Computed values

With r2SCAN+rVV10 with HSE06 band edges + a hydrogenic model with r2SCAN's band mass, we obtain for antimony on the lead site (SbPb) in galena (PbS) in Fm-3m (optimal growth conditions for doping, Sb at 0 eV and Pb at -0.76 eV on a chemical-potential scale where the pure elements are 0) (remark: not checked against measurements) a formation energy (charge 0, Fermi level at VBM) of 0.75 eV.
Calculations on the solution-phase equilibrium [Mg(C2H5O7P2)(H2O)4]⁻ ⇄ [Mg(C2H4O7P2)(H2O)4]²⁻ + H⁺ (solvent: water) (ligand, in any protonation state: 1-hydroxyethane-1,1-diphosphonate) with ωB97M-V/SMD//B3LYP-D4 with 12 explicit outer waters (remark: this method missed its lab check; the method's mean absolute error on like measurements is 1.6 log units) yield a −log₁₀ Ka (T = 25 °C) of 7.9 and a standard-state reaction Gibbs free energy (25 °C) of 45.3 kJ mol⁻¹.
With PBE0-D3(BJ)/SMD//B3LYP-D4, we obtain for Si-Si scission by F⁻(aq) (Si model cluster: SiH(SiH3)2-SiH3) (4 additional explicit water molecules, 1 M etchant, associative mechanism) (remark: this method missed its lab check) a Gibbs free energy of the reactant complex relative to the separated reactants at 25 °C of 31.5 kJ mol⁻¹, a Gibbs energy of activation Δ‡G for TS1 measured from the isolated reactants (formation of the Si-F bond, 25 °C) of 64.9 kJ mol⁻¹, a Gibbs free energy of the first intermediate (adduct) relative to the separated reactants at 25 °C of 58.2 kJ mol⁻¹, a G(INT2) − G(separated reactants) at 25 °C (bond broken, new group on the center) of 110.1 kJ mol⁻¹, a relative free energy ΔG of the bond-cleaved intermediate Int3 bearing a new group on the centre at 25 °C (separated reactants taken as zero) of 118.9 kJ mol⁻¹ and a Gibbs free energy of the fourth transition state (H transfer) relative to the separated reactants at 25 °C of 116.7 kJ mol⁻¹.
With binary-encounter-Bethe (BEB) theory on G0W0 levels//ωB97X-D3(BJ), we obtain for gaseous Ir(C5Me5)(CO) (name: carbonyl(pentamethylcyclopentadienyl)iridium) (remark: not checked against measurements; a ground state's spin is unsure) an electron-impact total ionization cross section (TICS) at 50 eV of 35.9 Å², an electron-impact total ionization cross section (TICS) at 70 eV of 37.6 Å², an electron-impact total ionization cross section (TICS) at 100 eV of 36.4 Å², an electron-impact total ionization cross section (TICS) at 200 eV of 28.8 Å², an electron-impact total ionization cross section (TICS) at 500 eV of 16.9 Å² and an electron-impact total ionization cross section (TICS) at 1000 eV of 10.2 Å².
Calculations on the protonolysis reaction TiCl3I(g) + HI(g) → TiCl2I2(g) + HCl(g) with transition-state theory with Eckart tunneling on PBE0-D3(BJ)//ωB97X-D3(BJ) (remark: the same calculation in ωB97M-V missed its lab check on rates) yield a log10(k∞/cm³ molecule⁻¹ s⁻¹) at 100 °C of -20.4, a log10(k∞/cm³ molecule⁻¹ s⁻¹) at 200 °C of -18.9, a log10(k∞/cm³ molecule⁻¹ s⁻¹) at 300 °C of -17.8 and a log10(k∞/cm³ molecule⁻¹ s⁻¹) at 400 °C of -17.0.
With DD-r2SCAN, we obtain for niobium on the hafnium site adjacent to yttrium on the hafnium site (NbHf–YHf) in monoclinic HfO2 (ground-state structure at each charge state q) (remark: the supercell may bias an open shell's anisotropy; not checked against measurements) a dE_f/dε_∥ ((001) biaxial strain, tension positive, charge state -1, EF = E_VBM) of -131 meV/% and a dE_f/dε (uniaxial stress ∥ [100], tensile ε > 0, q = -1, EF = E_VBM) of -81 meV/%.
With DFT-HSE06, we obtain for mercury on the silicon site (HgSi) in zinc-blende SiGe (an ordered alloy, charge -1, spin 1/2, about Cs symmetry, nucleus: Hg with 4 Ge at 2.50 to 2.63 Å, part of the defect, 2.63 Å from the atom with the most spin) (remark: sensitive to the k-mesh) a net spin within the atom's Voronoi cell of 0.122 electrons, a local s-channel spin population (PAW-sphere projection) of -0.004 electrons, a p-orbital spin population in the atom's PAW sphere of 0.061 electrons and an atomic d spin population ρd (PAW sphere) of 0.018 electrons.
Calculations on the gas-to-solid reaction forming one NiSi2(s) from Ni(CH2CHCH2)2(g) and 2 Si2H6(g), with 2 SiH3CH2CHCH2(g) and 3 H2(g) as by-products with rev-vdW-DF2 (remark: this method missed its lab check, putting depositions too far uphill) yield an electronic contribution to the reaction energy of -2.89 eV, a thermodynamic driving force as ΔG of reaction at 200 °C, each gas at 1 bar of -3.97 eV, a thermodynamic driving force as ΔG of reaction at 300 °C, each gas at 1 bar of -4.19 eV and a thermodynamic driving force as ΔG of reaction at 400 °C, each gas at 1 bar of -4.40 eV.
With rev-vdW-DF2, we obtain for the reaction Al(N(CH3)2)3* → Al(N(CH3)2)2* + N(CH3)2* on Al/Sc-terminated Al3Sc(111) precovered with 6.9 Cl per nm² (2.03 nm² cell) (remark: this method missed its lab check on clean surfaces' barriers) an apparent activation energy relative to the gas-phase reactant of -0.63 eV and a change in apparent activation energy relative to the clean surface, both measured from the gas phase of 0.91 eV.
Calculations on the decomposition of surface-bound CH3NC(CH3)O to surface-bound CH3CNCH3 and oxygen adatom on Cu(111) with RPBE//rev-vdW-DF2 (remark: not checked against measurements) yield a surface reaction energy ΔE, each adsorbate in its own cell of 1.57 eV.
With DD-PBE0 on r2SCAN geometries, we obtain for interstitial Al in amorphous As2Se3 (net charge +1, mean of the cells) (remark: the same calculation in r2SCAN missed its lab check; a learned potential made the glass; the guest binds to a flaw of the glass in some cells) an activation barrier for moving 10 Å from the ground-state site of 1.76 eV.
Calculations on Si on Hf's site next to Ti on Hf's site in HfSiO4 in I41/amd (charge +1, spin 1/2, about C1 symmetry, nucleus: O with 1 Si at 1.64 Å and 2 Hf at 2.14 to 2.24 Å, 2.54 Å from the atom with the most spin) with DD-PBE0 on HSE06 geometries (remark: the sign means little, as η is near 1) yield an oxygen-17 quadrupole coupling constant (QCC) of -2.25 MHz.